Relaxed structures from a DFT study of Ru on Sn's site in Zn2SnO4 (P4122)

They can include metastable forms and reference structures, such as a clean host or a free molecule. Learned potentials proposed many of the starting structures, and made any amorphous part.

A periodic cell (O64RuSn15Zn32, charge -4), relaxed in DD-RSH-CAM with forces of up to 0.13 eV/Å left:
112
Lattice="6.133 6.133 -8.6148 6.133 -6.133 -8.6148 -6.133 6.133 -8.6148" pbc="T T T"
Zn 4.745 6.128 -23.695
O 4.543 3.2 -21.636
O 4.553 6.04 -21.588
Sn 3.064 4.673 -21.53
Zn 6.133 4.735 -21.536
O 7.725 3.196 -21.425
Zn 4.58 7.678 -20.461
O 2.938 4.551 -19.484
O 2.89 1.561 -19.353
O 6.224 1.572 -19.356
Sn 7.575 3.06 -19.373
O 6.224 4.558 -19.44
O 9.061 1.587 -19.279
O 2.93 7.71 -19.279
Zn 4.582 4.548 -18.283
O 7.71 0.094 -17.286
Zn 6.028 1.387 -17.261
O 7.741 2.939 -17.334
O 1.5 2.973 -17.33
O 1.574 6.219 -17.275
O 1.587 9.043 -17.332
O 10.688 0.095 -17.165
Zn 0.105 1.386 -17.19
Ru 3.067 1.497 -17.225
Sn 9.198 1.45 -17.228
O 4.559 6.219 -17.176
Zn 0.003 7.524 -17.228
Sn 3.066 7.572 -17.226
O 4.597 0.031 -17.147
O 4.632 2.973 -17.122
Zn 1.551 4.548 -16.169
Zn 7.66 4.568 -16.141
O 9.338 1.587 -15.174
O 3.203 7.71 -15.173
Zn 4.665 0.013 -15.14
O -0.092 1.573 -15.096
O 3.243 1.561 -15.098
O 6.06 1.567 -15.117
Sn 4.659 3.029 -15.107
Sn -1.442 3.062 -15.077
Zn -1.396 6.129 -15.067
Zn 4.736 6.111 -15.076
O -0.087 7.706 -15.122
Sn -1.447 9.199 -15.067
O 9.33 -1.595 -14.972
O 6.037 4.544 -15.004
O -0.091 4.559 -15.012
O 3.195 4.55 -14.967
O -0.084 10.681 -15.014
Zn 1.598 1.541 -14.036
Zn 7.668 1.542 -14.007
Zn 1.553 7.678 -13.991
O 4.534 -2.945 -13.018
O 4.559 -0.105 -12.955
O -1.592 3.196 -13.026
O 4.546 3.21 -13.02
O -1.579 6.038 -12.972
O 4.546 6.044 -12.97
Sn 3.071 -1.454 -12.919
Zn 6.136 -1.399 -12.921
O 1.578 -0.095 -12.865
O 7.72 -0.088 -12.868
Zn -0.001 4.735 -12.916
Sn 3.068 4.674 -12.92
Zn 6.129 4.733 -12.916
O 1.58 6.041 -12.863
O 7.718 -2.923 -12.817
O 1.59 3.2 -12.815
O 7.731 3.188 -12.818
Zn 4.586 1.548 -11.866
Zn -1.599 7.673 -11.8
O 2.932 -1.596 -10.866
O -3.186 4.504 -10.879
O 2.936 4.538 -10.864
O 6.229 -1.589 -10.832
Zn 1.396 -0.004 -10.77
Zn 7.53 -0.022 -10.761
Sn 1.447 3.067 -10.769
Sn 7.58 3.061 -10.769
O 0.084 4.548 -10.822
O 6.221 4.544 -10.83
Zn 1.387 6.128 -10.756
O 6.206 -4.565 -10.72
Sn 7.607 -3.103 -10.73
O 0.087 1.573 -10.715
O 2.93 1.587 -10.663
O 6.219 1.566 -10.719
Zn 4.605 -1.566 -9.696
Zn -1.563 4.62 -9.658
Zn 4.604 4.601 -9.686
O 1.576 0.083 -8.662
O 1.59 2.928 -8.716
O -4.596 6.165 -8.691
O 4.557 0.083 -8.56
Zn -0.003 1.392 -8.61
Sn 3.066 1.444 -8.611
O 4.524 -3.194 -8.501
O -1.588 2.909 -8.503
O 4.543 2.928 -8.506
Zn -4.57 4.621 -7.564
Zn 1.529 4.6 -7.536
O 3.203 1.587 -6.559
O -0.087 1.567 -6.504
Sn -1.446 3.061 -6.452
O 3.2 -1.596 -6.356
O -0.088 4.544 -6.392
O -2.947 4.504 -6.344
Zn 1.546 1.548 -5.356
Sn 3.062 -1.454 -4.303
O 1.574 -0.106 -4.266
Zn -1.535 1.542 -3.216
Zn 1.468 0.013 -2.082

A periodic cell (O64RuSn15Zn32, charge -2, net moment 2 μB), relaxed in DD-RSH-CAM:
112
Lattice="6.133 6.133 -8.6148 6.133 -6.133 -8.6148 -6.133 6.133 -8.6148" pbc="T T T"
Zn 4.742 6.135 -23.698
O 4.543 3.202 -21.645
O 4.554 6.043 -21.594
Zn 6.133 4.738 -21.542
O 7.723 3.201 -21.431
Zn 4.582 7.682 -20.465
O 2.937 4.548 -19.495
Sn 7.578 3.065 -19.38
O 6.222 4.557 -19.435
O 2.903 1.565 -19.31
O 6.22 1.579 -19.342
O 9.061 1.591 -19.283
O 2.929 7.722 -19.283
Zn 4.576 4.561 -18.296
O 1.604 0.102 -17.295
O 7.706 0.096 -17.284
O 1.593 2.941 -17.335
O 7.728 2.937 -17.336
O 1.579 6.226 -17.28
O 1.593 9.067 -17.338
O 4.528 0.102 -17.169
O 10.691 0.097 -17.18
Zn 0.056 1.392 -17.222
Zn 6.076 1.392 -17.243
Ru 3.066 1.496 -17.233
Sn 9.198 1.453 -17.233
O 4.554 6.225 -17.185
Sn 3.067 7.586 -17.231
O 4.539 2.941 -17.129
Zn 1.556 4.562 -16.17
Zn 7.667 4.579 -16.15
O 3.228 1.565 -15.156
O 9.338 1.592 -15.184
O 3.202 7.721 -15.18
Zn 4.678 0.016 -15.118
O -0.088 1.58 -15.123
O 6.051 1.577 -15.132
Sn 4.657 3.042 -15.095
Sn -1.445 3.066 -15.084
Zn -1.395 6.134 -15.078
Zn 4.732 6.122 -15.082
O -0.088 7.712 -15.129
Sn -1.446 9.203 -15.079
O 3.193 -1.61 -14.965
O 9.333 -1.592 -14.978
O 3.194 4.548 -14.971
O 6.029 4.544 -15.029
O -0.09 4.558 -15.03
O -0.085 10.689 -15.034
Zn 1.585 1.543 -14.036
Zn 7.67 1.546 -14.012
Zn 1.55 7.681 -13.999
O 4.539 -2.936 -13.026
O 4.556 -0.097 -12.963
O -1.592 3.2 -13.033
O 4.541 3.204 -13.026
O -1.58 6.042 -12.977
O 4.55 6.045 -12.973
Sn 3.068 -1.451 -12.922
Sn 9.198 -1.453 -12.925
Zn 6.134 -1.395 -12.926
O 1.579 -0.091 -12.873
O 7.715 -0.088 -12.877
Zn -0.002 4.738 -12.923
Sn 3.067 4.679 -12.927
Zn 6.13 4.737 -12.924
O 1.578 6.043 -12.871
O 7.724 -2.929 -12.823
O 1.589 3.202 -12.82
O 7.726 3.197 -12.825
Zn 4.585 1.548 -11.856
Zn -1.586 7.676 -11.814
O 2.93 -1.594 -10.872
O -3.194 4.523 -10.885
O 2.931 4.541 -10.873
Sn 7.607 -3.092 -10.754
O 6.236 -1.59 -10.822
Zn 1.394 0.001 -10.773
Zn 7.532 -0.011 -10.768
Sn 1.444 3.071 -10.772
Sn 7.582 3.069 -10.775
O 0.084 4.557 -10.817
O 6.231 4.56 -10.822
Zn 1.39 6.135 -10.766
O 6.213 -4.556 -10.718
O 0.087 1.579 -10.72
O 2.928 1.594 -10.666
O 6.224 1.576 -10.723
Zn 4.598 -1.555 -9.7
Zn -1.567 4.633 -9.675
Zn 4.596 4.596 -9.697
O 1.577 0.091 -8.665
O 1.591 2.933 -8.72
O 4.555 0.09 -8.57
Zn -0.004 1.398 -8.616
Zn 6.135 1.398 -8.619
Sn 3.067 1.451 -8.617
O 4.537 -3.197 -8.513
O -1.593 2.935 -8.513
O 4.542 2.934 -8.516
Zn -4.567 4.632 -7.561
Zn 1.536 4.595 -7.538
O 3.204 1.594 -6.568
O -0.092 1.576 -6.512
Sn -1.451 3.067 -6.462
O 3.202 -1.594 -6.363
O -0.1 4.56 -6.413
Zn 1.547 1.548 -5.378
Sn 3.063 -1.451 -4.313
O 1.576 -0.097 -4.272
Zn -1.538 1.546 -3.225
Zn 1.454 0.016 -2.117
